Computed values

HSE06 gives Co1 Ge4 in P3₁21 (constrained to the RuGe₄ lattice) a DOS within ~0.4 eV of E_F of 0.176 states/eV per atom.
r2SCAN predicts that Ge10 Pb1 Sn5 in P3m1 (biaxially strained by +1% in the (0001) plane) has a DOS within ~0.4 eV of E_F of 0.100 states/eV per atom and a mean in-plane stress (negative in compression) of 1.166 GPa.
PBEsol+SOC gives C3 N3 V2 W4 in P3m1 a DOS within ~0.4 eV of E_F of 0.312 states/eV per atom.
HSE06 gives Cu2 Nb1 Sn4 Zr1 in Cmm2 (ordered, space group Cmm2) a DOS within ~0.4 eV of E_F of 0.246 states/eV per atom.
AM05 gives Ge2 Pt2 Y1 in I4/mmm a DOS within ~0.4 eV of E_F of 0.554 states/eV per atom.
OFR2 predicts that Cu9 Mn2 Sb1 in P4/mmm (under 4.5 GPa pressure) has a DOS within ~0.4 eV of E_F of 0.455 states/eV per atom, an electron spin polarization in an energy window around E_F of -39.33 % and a maximum site-projected spin moment of 3.778 μ_B.
LDA gives Co2 Cu1 Nb1 Ti1 in Ama2 a DOS within ~0.4 eV of E_F of 0.856 states/eV per atom.
PBEsol+SOC predicts that NpB2 in P6/mmm has a DOS within ~0.4 eV of E_F of 1.035 states/eV per atom, a maximum site-projected spin moment of 1.315 μ_B and a maximum on-site orbital magnetic moment (absolute value) of 0.970 μ_B.
r2SCAN predicts that CoAg2Ni6Cu6 in Fmm2 (at 6 GPa) has a DOS within ~0.4 eV of E_F of 0.696 states/eV per atom, an electron spin polarization in an energy window around E_F of -57.02 % and a maximum site-projected spin moment of 1.914 μ_B.
r2SCAN gives Li7 Mn5 O12 in P2/m (remark: doubtful: the run may have ended in a false, metastable or unconverged electronic or spin state) a DOS within ~0.4 eV of E_F of 0.515 states/eV per atom, an electron spin polarization in an energy window around E_F of 30.75 % and a maximum site-projected spin moment of 3.680 μ_B.
PBEsol gives Mg5ZrTa3 in C2 a DOS within ~0.4 eV of E_F of 0.602 states/eV per atom.
rev-vdW-DF2 gives S8 Ta1 W3 in P-6m2 a DOS within ~0.4 eV of E_F of 0.189 states/eV per atom.
r2SCAN gives Ga1 Mg1 Pd4 Zn2 in P4/mmm a DOS within ~0.4 eV of E_F of 0.296 states/eV per atom.
r2SCAN gives Ca3 Mo2 O7 in I4/mmm a DOS within ~0.4 eV of E_F of 0.388 states/eV per atom.
HSE06 gives Ga2 Ge1 Mn5 in I-4m2 (biaxially strained by -2% in the (001) plane) (remark: not the ground state) a DOS within ~0.4 eV of E_F of 0.417 states/eV per atom and a maximum site-projected spin moment of 4.424 μ_B.
PBEsol predicts that Rh2AlIn in P-3m1 has a DOS within ~0.4 eV of E_F of 0.417 states/eV per atom.
PBEsol gives Ir1 La4 Pd1 Sn8 in Cm a DOS within ~0.4 eV of E_F of 0.496 states/eV per atom.
r2SCAN predicts that Ag3 Cd1 Ti4 Zr4 in I4mm has a DOS within ~0.4 eV of E_F of 0.828 states/eV per atom.
LDA gives InSb in Pmna (-1.5% uniaxial strain along [001]) a DOS within ~0.4 eV of E_F of 0.517 states/eV per atom.
TM predicts that Ga1 Nb4 S8 in F-43m has a DOS within ~0.4 eV of E_F of 0.502 states/eV per atom.
PBEsol predicts that Ir3PtCu2Al10 in Amm2 has a DOS within ~0.4 eV of E_F of 0.287 states/eV per atom.
r2SCAN predicts that Ir8Li3ZnGe4 in I4/mmm has a DOS within ~0.4 eV of E_F of 0.209 states/eV per atom, a G_Hill of 91.21 GPa, a Hill-averaged Young's modulus of 237.7 GPa, a stiffness matrix element C11 of 363.2 GPa, a stiffness matrix element C12 of 152.9 GPa and a stiffness matrix element C13 of 115.2 GPa.
r2SCAN gives Co2 Ni2 Ru1 Si10 in R3m (uniaxially strained by +2.4% along [0001], zero transverse strain) a DOS within ~0.4 eV of E_F of 0.250 states/eV per atom, a strain-induced change in total energy of 7.136 meV atom⁻¹ and a uniaxial normal stress (compression negative) of 7.384 GPa.
rSCAN predicts that Ba1 Rh1 Si1 in P2₁3 has a DOS within ~0.4 eV of E_F of 0.662 states/eV per atom.
r2SCAN gives Pd5 Te1 V1 in P4/mmm (-0.75% strain applied along the [001] axis) a DOS within ~0.4 eV of E_F of 0.719 states/eV per atom and a maximum site-projected spin moment of 1.898 μ_B.
PBEsol gives Mo4Au3O12 in Im-3 a DOS within ~0.4 eV of E_F of 0.313 states/eV per atom.
PBEsol predicts that NiIn5 in I4/mcm has a DOS within ~0.4 eV of E_F of 0.364 states/eV per atom and an E − E(Pmma) of 17.17 meV atom⁻¹.
mBEEF gives As2 Mg6 Mn1 in P-62m (P-62m ordering, 50% unlike pairs) a DOS within ~0.4 eV of E_F of 0.424 states/eV per atom, an electron spin polarization in an energy window around E_F of -59.51 % and a maximum site-projected spin moment of 3.982 μ_B.
r2SCAN gives Ta3TiMn8In4 in Pm-3m (remark: doubtful) a DOS within ~0.4 eV of E_F of 0.611 states/eV per atom, an electron spin polarization in an energy window around E_F of -22.42 % and a maximum site-projected spin moment of 3.494 μ_B.
r²SCAN+D3(BJ) predicts that Pd3TaTeSe7 in Pm (+1.2% uniaxial strain along [001]) has a DOS within ~0.4 eV of E_F of 0.364 states/eV per atom.
r2SCAN predicts that WFeRu6 in P4/mmm (+1.12% shear strain between [001] and [110]) (remark: not the ground state) has a DOS within ~0.4 eV of E_F of 1.102 states/eV per atom, a maximum site-projected spin moment of 2.942 μ_B, a strain-induced change in total energy of 1.020 meV atom⁻¹ and a τ_shear of 2.134 GPa.
PBEsol predicts that Ba3 O3 S4 V2 in P6₃ has a DOS within ~0.4 eV of E_F of 0.269 states/eV per atom, an electron spin polarization in an energy window around E_F of 70.79 % and a maximum site-projected spin moment of 1.536 μ_B.